Calculated properties

Task: estimate the HSE06 ΔSCF on r2SCAN geometries result for an In atom (neighbours O at 2.18, 2.20, 2.21, 2.26 and 2.47 Å; H at 1.78 Å; nearest metal Zn at 3.24 Å; 1.78 Å from the defect) at an O vacancy holding two H (charge 0; as two H on metals; the missing O was bonded to 1 In, 1 Ga and 1 Zn; nearest metals Zn at 2.1 Å, Ga at 2.2 Å, In at 2.6 Å, Ga at 2.8 Å and Zn at 3.1 Å) in amorphous In-Ga-Zn-O (In:Ga:Zn = 1:4:1) (remark: not checked against measurements; a learned potential made the glass).
Answer: core-level In 3d binding-energy shift (relative to its element's mean in the defect-free film) -0.29 eV

Q: What does r2SCAN ΔSCF give for an In atom (neighbours O at 2.08, 2.13, 2.15, 2.18 and 2.21 Å; H at 1.89 Å; nearest metal Zn at 3.13 Å; 1.89 Å from the defect) at an O vacancy with one H 4.1 Å away (charge +1; as H on metal; the missing O was bonded to 4 In; the metals nearest to the vacant site are In at 2.2 Å, In at 2.3 Å, In at 2.5 Å, In at 2.7 Å and Zn at 2.9 Å) in amorphous oxide of In and Zn in the atomic ratio 5:1 (remark: not checked against measurements; a learned potential made the glass; without the cell's charged background, about 0.2 eV higher per unit of positive charge)?
A: The core-level In 3d binding-energy shift (relative to its element's mean in the defect-free film) is -0.24 eV.

Q: What does HSE06 ΔSCF on r2SCAN geometries give for an In atom (neighbours O at 2.04, 2.14, 2.28, 2.41 and 2.58 Å; H at 1.78 Å; nearest metal In at 3.14 Å; 1.78 Å from the defect) at an O vacancy with one H 3.6 Å away (charge -1; as H on metal; the missing O was bonded to 2 In and 1 Zn; the metals nearest to the vacant site are Zn at 1.4 Å, Ga at 1.5 Å, In at 2.4 Å, Zn at 2.9 Å and Zn at 3.5 Å) in InGaZnO4 (amorphous, quench rate = 3 K/ps) (remark: not checked against measurements; a learned potential made the glass; metals trap two of the electrons, and in HSE06 such forms are almost never as stable as charge +1; without the cell's charged background, about 0.2 eV higher per unit of positive charge)?
A: The core-level In 3d binding-energy shift (relative to its element's mean in the defect-free film) is 0.22 eV.

Task: estimate the LAK ΔSCF on r2SCAN geometries result for an In atom (neighbours O at 2.11, 2.12, 2.12 and 2.13 Å; H at 2.05 Å; nearest metal In at 3.27 Å; 2.05 Å from the defect) at interstitial H (charge -1; as H on metal; nearest metals In at 2.0 Å, In at 2.1 Å, In at 2.4 Å, In at 2.8 Å and In at 3.3 Å) in In2O3 in the amorphous state (remark: not checked against measurements; a learned potential made the glass; usually not the lowest form at this charge; without the cell's charged background, about 0.2 eV higher per unit of positive charge).
Answer: core-level In 3d binding-energy shift (relative to its element's mean in the defect-free film) 0.28 eV

Q: What does HSE06 ΔSCF on r2SCAN geometries give for a metal with a share of the trapped electrons at an O vacancy (charge 0) in amorphous oxide of In and Ga in the atomic ratio 1:5 (remark: not checked against measurements; a learned potential made the glass; some sites include a lasting rearrangement of the glass)?
A: The core-level In 3d binding-energy shift (relative to its element's mean in the defect-free film, mean over 11 sites where that is In) is -0.39 eV, the core-level In 3d binding-energy shift (relative to its element's mean in the defect-free film, lowest of 11 sites where that is In) is -0.75 eV, the core-level In 3d binding-energy shift (relative to its element's mean in the defect-free film, highest of 11 sites where that is In) is 0.01 eV, the scatter (1σ) of the core-level In 3d binding-energy shift (over 11 sites where that is In) is 0.26 eV, the core-level In 3d binding-energy shift (relative to its element's mean in the defect-free film, mean over the 7 sites where it's bonded to 4 O) is -0.38 eV and the core-level In 3d binding-energy shift (relative to its element's mean in the defect-free film, mean over the 3 sites where it's bonded to 5 O) is -0.55 eV.

Task: estimate the HSE06 ΔSCF on r2SCAN geometries result for an In atom (neighbours O at 2.10, 2.13, 2.13, 2.18, 2.27 and 2.31 Å; nearest metal Zn at 3.13 Å) in amorphous In-Ga-Zn-O (In:Ga:Zn = 5:1:3) (pristine, quenched model 5) (remark: not checked against measurements; a learned potential made the glass).
Answer: core-level In 3d binding-energy shift (relative to its element's mean in the defect-free film) -0.39 eV

Q: What does HSE06 ΔSCF on r2SCAN geometries give for an In atom (neighbours O at 2.05, 2.06, 2.10, 2.18 and 2.27 Å; nearest metal Ga at 3.25 Å; 2.58 Å from the defect) at interstitial H (charge +1; as a hydroxyl; nearest metals Ga at 2.4 Å, In at 2.6 Å, Ga at 3.1 Å, Ga at 3.2 Å and In at 3.2 Å) in amorphous In-Ga oxide (In:Ga = 1:2) (remark: not checked against measurements; a learned potential made the glass; includes a lasting rearrangement of the glass; without the cell's charged background, about 0.2 eV higher per unit of positive charge)?
A: The core-level In 3d binding-energy shift (relative to its element's mean in the defect-free film) is 0.32 eV.

Q: What does r2SCAN ΔSCF give for an In atom (neighbours O at 2.12, 2.15, 2.21, 2.34, 2.48 and 2.61 Å; H at 1.87 Å; nearest metal In at 3.28 Å; 1.87 Å from the defect) at an O vacancy holding two H (charge 0; as two H on metals; the missing O was bonded to 3 In and 1 Ga; nearest metals In at 2.1 Å, Ga at 2.2 Å, In at 2.3 Å, In at 2.4 Å and In at 3.3 Å) in amorphous oxide of In and Ga in the atomic ratio 3:1 (remark: not checked against measurements; a learned potential made the glass)?
A: The core-level In 3d binding-energy shift (relative to its element's mean in the defect-free film) is -0.02 eV.

Task: estimate the r2SCAN ΔSCF result for an In atom (with a share of the trapped electrons; neighbours O at 2.15, 2.25, 2.26, 2.26 and 2.47 Å; nearest metal Zn at 2.60 Å; 4.14 Å from the defect) at interstitial H (charge -1; as a hydroxyl; nearest metals Zn at 2.5 Å, Zn at 2.5 Å, Zn at 2.7 Å, Ga at 2.8 Å and In at 3.1 Å) in amorphous In-Ga-Zn oxide (In:Ga:Zn = 1:1:2) (remark: not checked against measurements; a learned potential made the glass; it may ionize in a larger cell; metals trap two of the electrons, and in HSE06 such forms are almost never as stable as charge +1; includes a lasting rearrangement of the glass; without the cell's charged background, about 0.2 eV higher per unit of positive charge).
Answer: core-level In 3d binding-energy shift (relative to its element's mean in the defect-free film) -0.91 eV

Q: What does LAK ΔSCF on r2SCAN geometries give for an In atom (with a share of the trapped electrons; neighbours O at 2.14, 2.16, 2.22 and 2.56 Å; nearest metal Zn at 2.81 Å; 1.44 Å from the defect) at an O vacancy (charge 0; the missing O was bonded to 1 In and 3 Zn; nearest metals In at 1.4 Å, Zn at 1.9 Å, Zn at 2.0 Å, Zn at 2.2 Å and Zn at 3.2 Å) in amorphous In-Ga-Zn-O (In:Ga:Zn = 2:1:3) (remark: not checked against measurements; a learned potential made the glass)?
A: The core-level In 3d binding-energy shift (relative to its element's mean in the defect-free film) is -0.11 eV.

Task: estimate the HSE06 ΔSCF on r2SCAN geometries result for an In atom (with a share of the trapped electrons; neighbours O at 2.06, 2.10, 2.15 and 2.35 Å; nearest metal In at 2.97 Å; 1.94 Å from the defect) at an O vacancy (charge 0; the missing O was bonded to 4 In; nearest metals In at 1.6 Å, In at 1.9 Å, In at 2.0 Å, In at 2.7 Å and In at 3.6 Å) in amorphous In-Ga-Zn-O (In:Ga:Zn = 4:1:1) (remark: not checked against measurements; a learned potential made the glass).
Answer: core-level In 3d binding-energy shift (relative to its element's mean in the defect-free film) 0.24 eV

Task: estimate the LAK ΔSCF on r2SCAN geometries result for an In atom (with a share of the trapped electrons; neighbours O at 2.11, 2.12 and 2.15 Å; nearest metal In at 2.75 Å; 1.8 Å from the defect) at an O vacancy (charge 0; the missing O was bonded to 4 In; nearest metals In at 1.8 Å, In at 2.1 Å, In at 2.3 Å, In at 2.7 Å and Ga at 3.7 Å) in amorphous oxide of In and Ga in the atomic ratio 2:1 (remark: not checked against measurements; a learned potential made the glass).
Answer: core-level In 3d binding-energy shift (relative to its element's mean in the defect-free film) -0.02 eV

Task: estimate the LAK ΔSCF on r2SCAN geometries result for an In atom (with a share of the trapped electrons; neighbours O at 2.12, 2.24, 2.25, 2.34 and 2.36 Å; nearest metal In at 2.87 Å; 3.97 Å from the defect) at interstitial H (charge -1; as a hydroxyl; nearest metals Ga at 2.3 Å, Zn at 2.6 Å, In at 2.7 Å, Ga at 2.7 Å and Ga at 3.0 Å) in amorphous In-Ga-Zn-O (In:Ga:Zn = 3:2:1) (remark: not checked against measurements; a learned potential made the glass; it may ionize in a larger cell; metals trap two of the electrons, and in HSE06 such forms are almost never as stable as charge +1; without the cell's charged background, about 0.2 eV higher per unit of positive charge).
Answer: core-level In 3d binding-energy shift (relative to its element's mean in the defect-free film) -0.57 eV

Q: What does r2SCAN ΔSCF on HSE06 geometries give for an In atom (bonded to 4 O at 2.08 to 2.29 Å and 1 In at 3.00 Å; 2.0 Å from the defect's centre; 6.0 Å into the amorphous InGaZnO4 from the other interface) at an O vacancy (charge 0; 6.4 Å into the amorphous InGaZnO4 from the interface) in a stack of amorphous Al2O3 film on amorphous InGaZnO4 (remark: atoms' shifts narrowly missed their lab check; one small model of the interface)?
A: The core-level In 3d binding-energy shift (relative to the mean line inside the amorphous InGaZnO4 without the defect) is -0.35 eV.

Q: What does HSE06 ΔSCF on r2SCAN geometries give for an In atom (neighbours O at 2.13, 2.14, 2.14, 2.21 and 2.21 Å; H at 1.92 Å; nearest metal Ga at 3.17 Å; 1.92 Å from the defect) at interstitial H (charge -1; as H on metal; nearest metals In at 1.9 Å, In at 1.9 Å, In at 2.8 Å, Ga at 3.0 Å and Ga at 3.1 Å) in amorphous In-Ga-Zn-O (In:Ga:Zn = 2:3:1) (remark: not checked against measurements; a learned potential made the glass; usually not the lowest form at this charge; includes a lasting rearrangement of the glass; without the cell's charged background, about 0.2 eV higher per unit of positive charge)?
A: The core-level In 3d binding-energy shift (relative to its element's mean in the defect-free film) is -0.56 eV.

Q: What does HSE06 ΔSCF on r2SCAN geometries give for a metal with a share of the trapped electrons at an O vacancy (charge 0) in amorphous In-Ga-Zn-O (In:Ga:Zn = 2:1:2) (remark: not checked against measurements; a learned potential made the glass; some sites may ionize in a larger cell)?
A: The core-level In 3d binding-energy shift (relative to its element's mean in the defect-free film, mean over 20 sites where that is In) is -0.41 eV, the core-level In 3d binding-energy shift (relative to its element's mean in the defect-free film, lowest of 20 sites where that is In) is -1.06 eV, the core-level In 3d binding-energy shift (relative to its element's mean in the defect-free film, highest of 20 sites where that is In) is 0.00 eV, the scatter (1σ) of the core-level In 3d binding-energy shift (over 20 sites where that is In) is 0.30 eV, the core-level In 3d binding-energy shift (relative to its element's mean in the defect-free film, mean over the 3 sites where it's bonded to 3 O) is -0.48 eV and the core-level In 3d binding-energy shift (relative to its element's mean in the defect-free film, mean over the 12 sites where it's bonded to 4 O) is -0.38 eV.